Simulation summary

- In3AlSe6 (space group Cm): r²SCAN+D3(BJ) mean atomic volume 25.9 Å³/atom